Mg$_{2}$Zn$_{4}$SeTe$_{5}$ (space group P3m1, trigonal)
functional: PBEsol
conduction-band effective mass: 0.13 m0

Al$_{3}$TaO$_{7}$ (space group C222$_{1}$, orthorhombic)
functional: HSE06
calculated E$_{g}$: 4.46 eV